DFT results

At the DFT (PBEsol) level, Te substituting for Br in a sheet of Sc2O2ClBr (1 in 4) (remark: doubtful) shows a work function of 6.14 eV. At the DFT (PBEsol) level, the (10-10) surface of Ti3Cu4Si2 (space group P-62m) (10.5 Å film) shows a work function of 3.72 eV. At the HSE06 hybrid DFT level, the (10-11) surface of Cu3Si2 (space group R-3m) (t_film = 9.3 Å) shows a work function of 4.56 eV. At the DFT (PBEsol) level, a (110) film of BaSrIn (about 14 Å thick, with La for the outermost Ba) shows a work function of 2.98 eV. At the r2SCAN meta-GGA level, the (100) surface of ZrCuSi2 (space group P4/nmm) (t_film = 5.5 Å) shows a work function of 4.27 eV. At the HSE06 hybrid DFT level, the (11-20) surface of NiCo2Ge2 (space group P-6m2) (t_film = 5.8 Å) (remark: not the ground state; doubtful) shows a work function of 4.64 eV. At the r2SCAN meta-GGA level, the (100) surface of Co2Pd6Ni (space group Fmmm) (t_film = 5.7 Å) shows a work function of 4.71 eV. At the HSE12s level, the (10-10) surface of Hf6GaBi2 (space group P-62m) (t_film = 6.6 Å) shows a work function of 3.91 eV. According to HSE06 hybrid DFT, the (110) surface of Ti2NiAu (space group P4mm) (t_film = 8.9 Å) has a work function of 4.39 eV. At the optB88-vdW level, the (100) surface of ScTi2PtN (space group I4/mcm) (t_film = 5.7 Å) shows a work function of 3.04 eV. According to r2SCAN+SOC, the (11-20) surface of Ta3W2Mo (space group P3m1) (t_film = 6.8 Å) has a work function of 4.83 eV. According to HSE06 hybrid DFT, the (100) surface of BaCoAuP (space group P4/nmm) (3.8 Å film) has a work function of 4.12 eV. According to r2SCAN meta-GGA, the (10-10) surface of Sr2NiCu (space group P6_3/mmc) (t_film = 7.2 Å) has a work function of 2.88 eV. According to HSE06 hybrid DFT, the (311) surface of L12 Ni3Fe (space group Pm-3m) (6.3 Å film) (remark: doubtful: the run may have ended in a false, metastable or unconverged electronic or spin state) has a work function of 4.10 eV. At the vdW-DF-cx level, the (010) surface of AgCuNiSn (space group Ama2) (t_film = 13.4 Å) shows a work function of 4.53 eV. According to DFT (PBEsol), the (100) surface of SmOBr (space group P4/nmm) (5.8 Å film) has a work function of 4.58 eV.